- lanthanum magnesium gold antimonide LaMgAuSb<sub>2</sub> [P3m1, no. 156]: PBE0 calculated smallest direct gap 1.53 eV, volumetric mass density 7.20 g/cc
- rubidium lutetium hafnium oxide RbLuHfO<sub>4</sub> [Pmma, no. 51]: HSEsol calculated smallest direct gap 5.73 eV, volumetric mass density 6.81 g/cc
- Bi<sub>2</sub>B<sub>4</sub>O<sub>6</sub>Se<sub>3</sub> [P-3, no. 147]: HSE06 hybrid DFT calculated smallest direct gap 1.54 eV
- NaYSi<sub>2</sub>O<sub>8</sub>H<sub>4</sub> [P1, no. 1]: HSE06 hybrid DFT calculated smallest direct gap 7.12 eV, volumetric mass density 3.27 g/cc
- europium(II) oxide [Fm-3m, no. 225]: HSE06 hybrid DFT calculated smallest direct gap 0.35 eV, volumetric mass density 8.30 g/cc [observed: optical gap = 1.12 eV (fcc, 4f to 5d t2g gap), density = 8122 kg/m³ (B1 (NaCl))]
- Cs<sub>2</sub>As<sub>4</sub>O<sub>7</sub> [C2, no. 5]: HSE06 hybrid DFT calculated smallest direct gap 4.86 eV
- cesium lithium indium fluoride Cs<sub>2</sub>LiInF<sub>6</sub> [P-3m1, no. 164]: HSE06 hybrid DFT calculated smallest direct gap 7.82 eV
- KPd3O5 [Cm]: HSE06+D3 calculated smallest direct gap 1.60 eV, volumetric mass density 4.95 g/cc, decomposition energy ΔE<sub>d</sub> (compound minus competing phases) 203 meV/atom